DFT results

PBEsol+DMFT predicts that MgCuZn2O4 (I-42m) has a largest lasting moment of a d shell in the paramagnet of 0.945 μB and a largest instantaneous moment of a d shell of 0.976 μB.

PBEsol+DMFT gives SrVSb2 (R-3m, #166) a largest lasting moment of a d shell in the paramagnet of 1.847 μB, a largest instantaneous moment of a d shell of 2.449 μB and a mass enhancement of the quasiparticles of 2.981.

PBEsol+DMFT gives MnPt15 (Pm-3m) a largest lasting moment of a d shell in the paramagnet of 4.100 μB and a largest instantaneous moment of a d shell of 4.203 μB.

PBEsol+DMFT predicts that NbWMoS6 (P3m1, #156) has a largest lasting moment of a d shell in the paramagnet of 0.191 μB, a largest instantaneous moment of a d shell of 1.735 μB and a mass enhancement of the quasiparticles of 1.118.

PBEsol+DMFT predicts that Sm2FeGe4 (Amm2, #38) has a largest lasting moment of a d shell in the paramagnet of 0.595 μB, a largest instantaneous moment of a d shell of 1.786 μB and a mass enhancement of the quasiparticles of 1.345.

PBEsol+DMFT predicts that CoPd4Al5 (P4/mmm, #123) has a largest lasting moment of a d shell in the paramagnet of 0.348 μB, a largest instantaneous moment of a d shell of 1.318 μB and a mass enhancement of the quasiparticles of 1.317.

PBEsol+DMFT gives AuRhS2 (P63/mmc, #194) a largest lasting moment of a d shell in the paramagnet of 0.000 μB and a largest instantaneous moment of a d shell of 1.160 μB.

PBEsol+DMFT predicts that CoAlF6 (R-3) has a largest lasting moment of a d shell in the paramagnet of 3.820 μB and a largest instantaneous moment of a d shell of 3.841 μB.

PBEsol+DMFT predicts that PdCoCu4 (Pmmm) has a largest lasting moment of a d shell in the paramagnet of 1.328 μB, a largest instantaneous moment of a d shell of 1.710 μB and a mass enhancement of the quasiparticles of 4.010.

PBEsol+DMFT gives Hf5Rh (C2/m, #12) a largest lasting moment of a d shell in the paramagnet of 0.051 μB, a largest instantaneous moment of a d shell of 1.229 μB and a mass enhancement of the quasiparticles of 1.008.

PBEsol+DMFT gives beta-RbCrCl3 (C2/m, #12) a largest lasting moment of a d shell in the paramagnet of 3.944 μB and a largest instantaneous moment of a d shell of 3.997 μB.

PBEsol+DMFT gives TiCu2Al4 (R-3m, #166) a largest lasting moment of a d shell in the paramagnet of 0.199 μB, a largest instantaneous moment of a d shell of 1.711 μB and a mass enhancement of the quasiparticles of 1.143.